formula & symmetry & method & result \\
\hline
ordered Mg0.5Cd0.5InCl3 & P4mm & r2SCAN+rVV10 shifted to the HSE06 gap & refractive index perpendicular to the c axis at 589 nm 2.05; refractive index along the c axis at 589 nm 2.04 \\
ScTaRu2 & Pmma & r2SCAN & V/N 16.0 Å³/atom \\